When aqueous-phase [Ce(C2H4NO2)2(H2O)5]+ (tricapped trigonal prismatic, doublet, ligand bound by 2 amine N and 2 carboxyl O; ligand, in any protonation state: glycinate) is calculated with B3LYP-D4/C-PCM with no outer waters, the Ce–O(carboxy) bond length, shortest is 2.471 Å, the maximum Ce–O(carboxyl) bond distance is 2.494 Å, the shortest bond length from Ce to the ligand's amine N is 2.675 Å, the longest bond length from Ce to the ligand's amine N is 2.690 Å, the minimum Ce–O(H2O) bond distance is 2.623 Å and the maximum Ce–O distance to coordinated water is 2.638 Å.